Simulation summary

We ran transition-state theory on HSE06-D3(BJ)//r2SCAN+rVV10 (no better than guessing on published processes) on the initial uptake of SnCl4 with no inhibitor on Si(100) (bare, buckled dimers, p(2×2)) vs. HfO2 (amorphous, 6.7 OH nm⁻²) (precursor pressure of 10 Pa) (remark: r2SCAN+rVV10 missed its lab check on sticking probabilities; first steps on ideal surfaces, not a film's selectivity; one patch of a glass that a learned potential made; this approach missed its lab check on selectivity; uptake on HfO2 may be too high; uptake on bare Si may be too high) and found that its log₁₀ of the uptake rate on bare Si relative to that on HfO2 (T = 250 °C) is 0.0, its log₁₀ of the uptake rate on bare Si relative to that on HfO2 (T = 400 °C) is 0.0 and its log₁₀ of the uptake rate on bare Si relative to that on HfO2 (T = 550 °C) is 0.3.